Simulation summary

Task: estimate the detailed balance with unit sticking on rev-vdW-DF2 result for Rh(CH2CHCH2)3_ads on rhodium (100) (remark: this method missed its lab check on binding energies; a bond is so stretched that an adsorbate may be little more than its pieces).
Answer: log10(kd/s⁻¹) for desorption at 200 °C -27.8, log10(kd/s⁻¹) for desorption at 300 °C -19.8 and log10(kd/s⁻¹) for desorption at 400 °C -14.2

Q: What does LDA give for wz-AlN:Ca,Hf with 8.33% Ca and 8.33% Hf as percentages of all cation sites ((0001) film, +1% biaxial strain, Al40Ca4Hf4N48 SQS cell, homogeneous polarization switching via the h-BN-like structure) (remark: not checked against measurements)?
A: The polarisation switching barrier is 257.8 meV per formula unit, the energy of the polarization-reversed state with respect to the starting state, for a fixed dopant arrangement is 13.3 meV per formula unit and the ferroelectric polarization Ps along c, half of the total reversal 2P_s is 117.1 μC/cm².

Task: estimate the detailed balance with unit sticking on RPBE//rev-vdW-DF2 result for surface-bound Al(C2H5)Cl2 on aluminum-terminated NiAl(100) (remark: the same calculation in rev-vdW-DF2 missed its lab check on binding energies).
Answer: log10(kd/s⁻¹) for desorption at 200 °C 0.3, log10(kd/s⁻¹) for desorption at 300 °C 3.2 and log10(kd/s⁻¹) for desorption at 400 °C 5.3

Q: What does rev-vdW-DF2//r²SCAN+rVV10 give for the ligand transfer F* + AlCl(CH3)2 → Cl* + AlF(CH3)2, which hands Cl to a top Sc atom (originally bonded to 6 F) on ScF3(100) at its sixfold site (1.62 nm² cell) (remark: not checked against measurements)?
A: The energy of adsorption before the reaction step (negative if bound) is -1.93 eV, the energy of reaction between the separated reactants and the separated products is -0.11 eV, the ΔE from separated reactants to adsorbed products, prior to desorption is -2.27 eV and the desorption energy (E_des) of the gas-phase product is 2.16 eV.

Task: estimate the G0W0@ωB97X-D3(BJ)//ωB97X-D3(BJ) result for gaseous OiPr (name: isopropoxyl radical) (remark: not checked against measurements).
Answer: ionization energy of occupied level 13, counted from the highest, degenerate levels grouped 19.4 eV, ionization energy of occupied level 14, counted from the highest, degenerate levels grouped 19.7 eV, ionization energy of occupied level 15, counted from the highest, degenerate levels grouped 23.0 eV, ionization energy of occupied level 16, counted from the highest, degenerate levels grouped 24.7 eV, ionization energy of occupied level 17, counted from the highest, degenerate levels grouped 30.4 eV and ionization energy of occupied level 18, counted from the highest, degenerate levels grouped 31.9 eV

Task: estimate the r²SCAN+rVV10 result for the reaction Sn (adatom) + Ga (top layer) → Sn (top layer) + Ga (adatom) (incorporation of an adatom) on GaSb(110) clean surface (surface cell area 1.58 nm²).
Answer: Bader charge of Sn as an adatom 0.29 e and q_Bader(Sn, top layer) 0.17 e

Q: What does RPBE//rev-vdW-DF2 give for CH3NH2 adsorbed on Si/Ti-terminated Ti5Si3(0001) (remark: the same calculation in rev-vdW-DF2 missed its lab check on binding energies; the program warned about an electronic state)?
A: The harmonic-oscillator adsorption free energy at 10 Pa, 200 °C is 0.40 eV, the harmonic-oscillator adsorption free energy at 10 Pa, 300 °C is 0.64 eV and the harmonic-oscillator adsorption free energy at 10 Pa, 400 °C is 0.88 eV.

Q: What does LAK on r²SCAN geometries give for an O atom (bonded to 2 Ga and 1 Zn at 1.85 to 2.00 Å) (the higher in coupling of 2 such) in amorphous ternary oxide containing gallium and zinc in a mole ratio of 2 to 1 (pristine, quenched model 8) (remark: such values missed their lab check; a learned potential made the glass)?
A: The C_Q (e²qQ/h) of ¹⁷O is 5.46 MHz.

Q: What does rev-vdW-DF2 give for Co(CH2CCH2)(CO)2* dissociation into Co(CH2CCH2)(CO)* and CO* on Co(0001) (remark: this method puts whole depositions too far uphill)?
A: The reaction energy relative to isolated adsorbed species, without coadsorbate interactions is -0.26 eV.

Q: What does r²SCAN give for cubic boron arsenide (space group F-43m) (constant hydrostatic P = −2 GPa, tension ∥ [111], other σij relaxed, σ and ε referenced to the state under P alone)?
A: The enthalpy per atom at 14.1% tensile strain relative to zero strain is 203.1 meV atom⁻¹, the enthalpy per atom at 15% tensile strain relative to zero strain is 223.6 meV atom⁻¹, the enthalpy per atom at 16.2% tensile strain relative to zero strain is 250.8 meV atom⁻¹ and the enthalpy per atom at 17.5% tensile strain relative to zero strain is 276.5 meV atom⁻¹.

Task: estimate the ωB97X-D3(BJ) result for the gas-phase adduct of Ga(C2H5)(OH)2 with H2O preceding protonolysis to Ga(OH)3 and C2H6 (singlet state).
Answer: ΔS(298 K, 1 bar) relative to separated reactants -134.2 J/(mol K) and Hirshfeld charge of the first reactant fragment -0.18 e

Q: What does r²SCAN give for Os migration by the interstitial mechanism in TiSi2 (space group Cmcm) (axes a < c < b)?
A: The net atomic charge of Os from Bader analysis, lowest-energy state is -3.51 e, the m_Os, lowest-energy state is 0 μ_B, the defect relaxation volume in the ground state is 27.9 Å^3, the d_min(Os-Si) in the lowest-energy configuration is 2.22 angstrom and the d_min(Os-Ti) in the lowest-energy configuration is 2.78 angstrom.